Simulation summary

* (010) 180° domain wall in orthorhombic Pca21 HfO2, with the tetragonal pattern reversed and the polar layers in register, which is locally Pbca, strained across the polar axis by -3% along a and 0% along b: DFT (r2SCAN) (remark: not checked against measurements) γDW -52.4 mJ/m², barrier for the whole wall to move one step, with oxygen staying in its cation tetrahedron 462.0 mJ/m², ΔP across the wall (O staying in its cation tetrahedron) 113.8 μC/cm²